Simulation summary

1. beta-Ti₃Au in Pm-3n, point defect Na_Au, 1 in 8: r2SCAN energy of substitution 4.9 eV